| Formula | Symmetry | Case | Method | Result |
|---|---|---|---|---|
| barium antimonide BaSb₂ | C2/m | (010) slab, film thickness 10.3 Å | DFT-PBE | surface energy 0.35 J m⁻² |
| delafossite LaCuO₂ | R-3m | (11-20) slab, film thickness 7.7 Å | DFT (LDA) | electron affinity (EA) 1.88 eV |
| PtGeO₃ | Cc | (010) slab, film thickness 11.7 Å | DFT-PBEsol | mean nearest-neighbour distance 1.891 Å; slab thickness d between the centres of the outermost atoms 10.39 Å; shortest interatomic distance 1.817 Å |
| TaW2Mo3 | Cmm2 | (010) surface, 6.7 Å film | DFT-PBEsol | electronic DOS in a window of about ±0.2 eV centered on the Fermi energy 0.850 states/eV per atom |